crystal & space group & case & theory & remark & result \\
\hline
B2NP & P3m1 & at 1.5 GPa & r²SCAN+D3(BJ) & - & near-Fermi-level density of states (DOS, window half-width ≈ 0.4 eV) 0.229 states/eV per atom \\
HfS₈TiZr₂ & #25 & - & DFT-PBE & doubtful & near-Fermi-level density of states (DOS, window half-width ≈ 0.4 eV) 0.344 states/eV per atom; spin polarization P close to the Fermi level 25.65 % \\
CSi₆ & #160 & -2.25% [112̄0] uniaxial strain & DFT-PBE & - & near-Fermi-level density of states (DOS, window half-width ≈ 0.4 eV) 0.104 states/eV per atom \\
NbMoN2 & P-3m1 & on the lattice of WMoN2 & DFT (r2SCAN) & - & near-Fermi-level density of states (DOS, window half-width ≈ 0.4 eV) 0.364 states/eV per atom \\